compound  system  theory  remark  length of the breaking Si-Cl bond in the transition state [Å]  ν‡ (magnitude of the imaginary frequency, fixed slab) [1/cm]  net QTAIM charge on the adsorbate in the transition state [e]  E_ZPE(TS) − E_ZPE(IS) [eV]
the reaction SiCl4* → SiCl3* + Cl* on Si-terminated Mo3Si(110) precovered with 11.8 N per nm²  1.35 nm² cell  rev-vdW-DF2  the layer has a lower arrangement that the search missed; the surface itself rearranges; counts from the reactant's rearranged layer; may include a further rebuilding of the surface  2.13  88  -0.10  -0.01